r2SCAN+D3(BJ)-ATM run on Cs₄HBr₃ [Cmmm], neutral V_Br defect (site 1 of 2), 32-atom cell finished: total magnetic moment per cell = 1 μB, maximum spin magnetic moment on a single atom = 0.017 μB
mBEEF run on InGaAl₃P₅ [Cm], neutral V_P defect (site 4 of 5), 30-atom cell finished: total magnetic moment per cell = 1 μB, maximum spin magnetic moment on a single atom = 0.092 μB
PBEsol run on GdCuOSe [P4/nmm], Sb substituting for Se, 1 in 8 (remark: doubtful) finished: total magnetic moment per cell = 55.67 μB, maximum spin magnetic moment on a single atom = 6.832 μB
mBJ run on SnSi7Ge8 [Pmm2], neutral Si vacancy (site 1 of 5), 32-atom cell (remark: doubtful) finished: total magnetic moment per cell = 0.222 μB, maximum spin magnetic moment on a single atom = 0.048 μB